Calculated properties

Crystal  Case  Functional  Remark  Result
gas-phase silylation Si(CH3)3(N(CH3)2) + SiH4 → CH3N(CH3)Si(CH3)2SiH3 + CH4  -  PW6B95-D3(BJ)//ωB97X-D3(BJ)  not checked against measurements  reaction enthalpy at 298 K 0.8 kJ/mol
gas-phase reaction GaH2Et → GaH + C2H6  -  PBE0-D3(BJ)  not checked against measurements  reaction enthalpy at 298 K 45.8 kJ/mol; reaction entropy at 298 K and 1 bar 114 J/(mol K)
gas-phase reaction ZnH(OMe) → ZnH2 + HCHO  -  r²SCAN-D4//PBE0-D3(BJ)  not checked against measurements  reaction enthalpy at 298 K 135.0 kJ/mol
gas-phase protolysis Cu(iPr-amd) + CH3OH → Cu(CH3O) + HiPr-amd  HiPr-amd: N,N'-diisopropylacetamidine, iPr-amd: N,N'-diisopropylacetamidinate  PW6B95-D3(BJ)//ωB97X-D3(BJ)  the same calculation in ωB97M-V missed its lab check on transition metals' reaction enthalpies  reaction enthalpy at 298 K 61.0 kJ/mol
the gas-phase reaction Al(CH3CH(CH2)CH3)Br2 → Al(CH3CHCH2)Br2 + CH3  -  r²SCAN-D4//PBE0-D3(BJ)  not checked against measurements  reaction enthalpy at 298 K 290.0 kJ/mol
the gas-phase reaction CH3N(CH3)CH2CH2NCH2 → CH3N(CH3)CH2CH2 + CH2N  -  r²SCAN+rVV10//PBE0-D3(BJ)  not checked against measurements  reaction enthalpy at 298 K 272.0 kJ/mol
exchange reaction SiH2Cl2(g) + AlI3(g) → SiH2ClI(g) + AlClI2(g)  -  r²SCAN-D4//ωB97X-D3(BJ)  not checked against measurements  reaction enthalpy at 298 K 5.6 kJ/mol
homogeneous gas reaction AlF3 + SiF2 → Al(SiF3)F2 (bond insertion)  -  CCSD(T)//ωB97X-D3(BJ)  -  reaction enthalpy at 298 K -106.6 kJ/mol
gas-phase silylation Ru(C2H5)Cp(CO)2 + SiH4 → Ru(C2H5)(SiH3)(CO)2 + CpH  -  ωB97M-V//ωB97X-D3(BJ) (ωB97X-V for some structures)  not checked against measurements  reaction enthalpy at 298 K 140.5 kJ/mol; Gibbs energy of reaction at 100 °C and 1 bar 123.3 kJ/mol; Gibbs energy of reaction at 200 °C and 1 bar 118.5 kJ/mol; Gibbs energy of reaction at 300 °C and 1 bar 113.8 kJ/mol; Gibbs energy of reaction at 400 °C and 1 bar 109.0 kJ/mol
the gas-phase reaction ZrCl3(OiPr) → ZrCl3(OH) + propene  -  PBE0-D3(BJ)  not checked against measurements  reaction enthalpy at 298 K 90.1 kJ/mol; reaction entropy at 298 K and 1 bar 167 J/(mol K)
gas-phase reaction AlMe2(tBu) → AlHMe2 + Me2C=CH2  -  r²SCAN-D4//PBE0-D3(BJ)  not checked against measurements  reaction enthalpy at 298 K 88.5 kJ/mol
gas-phase reaction MoO2F2 + H2 → MoO2HF + HF  -  PBE0-D3(BJ)  not checked against measurements  reaction enthalpy at 298 K 113.4 kJ/mol; reaction entropy at 298 K and 1 bar 30 J/(mol K)
Ga(CH2)(CH3)2 + HCl abstraction channel of the gas-phase Cl + Ga(CH3)3 reaction  -  PBE0-D3(BJ)//ωB97X-D3(BJ)  -  reaction enthalpy at 298 K -19.5 kJ/mol
reaction of AlCl3 with HCOOH to form Al(HCOO)Cl2 and HCl in the gas phase  -  PW6B95-D3(BJ)//ωB97X-D3(BJ)  -  reaction enthalpy at 298 K -54.2 kJ/mol
the gas-phase reaction SiCl(CH3)3 + cyclo[NHSiH2NHSiH2] → Si(CH3)3(cyclo[NSiH2NHSiH2]) + HCl  second reactant: a molecular model of a silazane ring of two Si; surface modeled: silicon nitride  PW6B95-D3(BJ)//ωB97X-D3(BJ)  not checked against measurements; a structure keeps a stray imaginary mode  reaction enthalpy at 298 K 29.2 kJ/mol
gas-phase reaction SiF4 + H2S → SiF3(SH) + HF  -  ωB97M-V//PBE0-D3(BJ)  not checked against measurements  reaction enthalpy at 298 K 89.1 kJ/mol; Gibbs energy of reaction at 298 K and 1 bar 85 kJ/mol; Gibbs energy of reaction at 500 K and 1 bar 81 kJ/mol; Gibbs energy of reaction at 700 K and 1 bar 77 kJ/mol
gas-phase reaction SiCl3(CH2CH2CH3) + Si(OH)(OSiH3)3 → Si(OSiH3)3(OSiCl2(CH2CH2CH3)) + HCl  second reactant: a molecular model of a lone silanol; surface modeled: silica  PBE0-D3(BJ)//ωB97X-D3(BJ)  not checked against measurements  reaction enthalpy at 298 K -39.9 kJ/mol
gas-phase reaction Ga(iBu)Cl2 → GaHCl2 + Me2C=CH2  -  ωB97M(2)//PBE0-D3(BJ)  not checked against measurements  reaction enthalpy at 298 K 111.8 kJ/mol
gas-phase reaction AsH2(OiPr) → AsH + iPrOH  -  ωB97M(2)//PBE0-D3(BJ)  not checked against measurements  reaction enthalpy at 298 K 139.1 kJ/mol
gas-phase reaction SiCl3N(C(CH3)(NCH(CH3)2))(CH(CH3)2) → SiCl3NHCH(CH3)2 + CH3CH(CH3)NCCH2  -  ωB97M-V//PBE0-D3(BJ)  not checked against measurements  reaction enthalpy at 298 K 140.0 kJ/mol
gas-phase reaction MoO2Br2 + Si(OH)(NH2)3 → MoO(OSi(NH2)3)(OH)Br2  second reactant: a molecular model of a silanol on nitride; surface modeled: silicon nitride  PBE0-D3(BJ)//ωB97X-D3(BJ)  not checked against measurements; the new group bends back onto the metal, which a surface may not allow  reaction enthalpy at 298 K -53.1 kJ/mol
the gas-phase silylation SiH2Cl2 + Si2Cl6 → SiH2ClSiCl3 + SiCl4  -  PW6B95-D3(BJ)//ωB97X-D3(BJ)  not checked against measurements  reaction enthalpy at 298 K 7.2 kJ/mol
gas-phase reaction AlH2(MeCp) → AlH3 + cyclo[C(CH2)CHCHCHCH]  -  r²SCAN-D4//PBE0-D3(BJ)  the same calculation in ωB97M-V missed its lab check  reaction enthalpy at 298 K 212.5 kJ/mol
gas-phase reaction TiH4 + NH3 → TiH3(NH2) + H2  -  ωB97M-V//PBE0-D3(BJ)  not checked against measurements  reaction enthalpy at 298 K -126.6 kJ/mol; Gibbs energy of reaction at 298 K and 1 bar -129 kJ/mol; Gibbs energy of reaction at 500 K and 1 bar -130 kJ/mol; Gibbs energy of reaction at 700 K and 1 bar -133 kJ/mol